Calculated properties

bare W(110), HfCl4 adsorbed on a full inhibitor layer of iodoethane (bound by EtI → C2H4* + I* + ½ H2; 2.7 per nm²), less one molecule per cell,, 1.48 nm² cell; rev-vdW-DF2//r²SCAN+rVV10 (remark: not checked against measurements; the inhibitors move aside, over an unknown barrier; the reference layer relaxed to a lower form); E_ads of the molecule (negative = bound): -1.67 eV
amorphous Al2O3 surface with 7.2 F atoms per nm², (dimethylamino)trimethylsilane adsorbed, 1.11 nm² cell; r²SCAN+rVV10 (remark: not checked against measurements; one patch of a glass that a learned potential made; the slab has a lower form); E_ads of the molecule (negative = bound): -1.91 eV
amorphous SiO2 with 4.1×10¹⁴ OH/cm², tricarbonyl(trimethylenemethane)ruthenium adsorbed on a full inhibitor layer of butyltrihydroxysilane (bound by Si(nBu)(OH)3 + H* → SiC4H11O2* + H2O; 2.8 per nm²), 1.45 nm² cell; rev-vdW-DF2//r²SCAN+rVV10 (remark: not checked against measurements; one patch of a glass that a learned potential made; the slab has a lower form); E_ads of the molecule (negative = bound): -0.59 eV
Ru (0001), bare, Hf(NO3)4 adsorbed on a full inhibitor layer of bis(dimethylamino)dimethylsilane (bound by SiMe2(NMe2)2 → SiC6H17N2* + ½ H2; 1.9 per nm²), 1.57 nm² cell; r²SCAN+rVV10 (remark: not checked against measurements; the inhibitors move aside, over an unknown barrier); E_ads of the molecule (negative = bound): -2.82 eV
pristine TiN(100), bis(ethylcyclopentadienyl)ruthenium adsorbed on a full inhibitor layer of hexanethiol (bound by HexSH → C6H13S* + ½ H2; 5.6 per nm²), 1.78 nm² cell; r²SCAN+rVV10 (remark: not checked against measurements; its electronic state is in doubt); E_ads of the molecule (negative = bound): -0.47 eV
β-Si3N4(0001) surface terminated with 6.0 OH nm⁻² and 6.0 NH nm⁻², methoxo(methyl)bis(methylcyclopentadienyl)hafnium adsorbed, 1.50 nm² cell; r²SCAN+rVV10 (remark: not checked against measurements; the slab has a lower form); E_ads of the molecule (negative = bound): -1.11 eV
Cu (111), bare, RuO4 adsorbed on a full inhibitor layer of ethanol (bound by EtOH → C2H5O* + ½ H2; 4.7 per nm²), 1.48 nm² cell; optB88-vdW//r²SCAN+rVV10 (remark: not checked against measurements; the inhibitors move aside, over an unknown barrier); E_ads of the molecule (negative = bound): -2.51 eV
Mo (110), bare, dichlorobis(cyclopentadienyl)hafnium adsorbed, 1.12 nm² cell; r²SCAN+rVV10; E_ads of the molecule (negative = bound): -2.44 eV
amorphous HfO2 with 6.7 OH per nm², dichlorobis(cyclopentadienyl)hafnium adsorbed on a full inhibitor layer of bis(dimethylamino)dimethylsilane (bound by SiMe2(NMe2)2 + H* → SiC4H12N* + C2H7N; 1.7 per nm²), 1.19 nm² cell; rev-vdW-DF2//r²SCAN+rVV10 (remark: not checked against measurements; one patch of a glass that a learned potential made); E_ads of the molecule (negative = bound): -0.61 eV